Pd2As in Cmc21, -3.6% biaxial strain in the (001) plane by AM05 => density of states within about 0.4 eV of the Fermi level 0.384 states/eV per atom
Fe5Ni6Ge in C2/m by GGA-PBEsol => density of states within about 0.4 eV of the Fermi level 0.836 states/eV per atom, spin polarisation near the Fermi level -32.44 %, largest spin moment on one atom 2.469 μB
NiPtAg12 in P-1 by GGA-PBEsol => density of states within about 0.4 eV of the Fermi level 0.440 states/eV per atom
Cu4ZnCdAl2Te8 in Amm2, +1% biaxial strain in the (001) plane by GGA-PBEsol => density of states within about 0.4 eV of the Fermi level 0.467 states/eV per atom, energy relative to the unstrained cell 0.795 meV/atom, mean in-plane stress, positive in tension 0.402 GPa
La8Sb3As2S3 in C2/m, +0.5% uniaxial strain along [001] by HSEsol+SOC => density of states within about 0.4 eV of the Fermi level 0.306 states/eV per atom
Ruddlesden–Popper Sr3Ru2O7 in I4/mmm by r2SCAN+D3(BJ) => density of states within about 0.4 eV of the Fermi level 0.258 states/eV per atom, spin polarisation near the Fermi level -82.53 %, largest spin moment on one atom 1.253 μB
CaAuIn in Pnma, at 2 GPa by r²SCAN => density of states within about 0.4 eV of the Fermi level 0.410 states/eV per atom
Si3GeSn2 in P3m1, -2% biaxial strain in the (0001) plane by mBEEF => density of states within about 0.4 eV of the Fermi level 0.158 states/eV per atom
β-tin Si by GGA-PBEsol => density of states within about 0.4 eV of the Fermi level 0.354 states/eV per atom, energy relative to the P6/mmm structure -5.29 meV/atom
TaSe2 in P-6m2, +1.8% shear strain between [1-100] and [0001] by r2SCAN+D3(BJ) => density of states within about 0.4 eV of the Fermi level 0.636 states/eV per atom, energy relative to the unstrained cell 0.277 meV/atom, shear stress 0.221 GPa
WTi2IrO8 in Cmm2, uniaxially strained by +0.75% along [001] by r²SCAN => density of states within about 0.4 eV of the Fermi level 0.239 states/eV per atom, energy relative to the unstrained cell 0.457 meV/atom, uniaxial stress, positive in tension 1.886 GPa
Co2PdPtNi8 in C2/m by HSE => density of states within about 0.4 eV of the Fermi level 0.263 states/eV per atom, spin polarisation near the Fermi level -25.06 %, largest spin moment on one atom 2.313 μB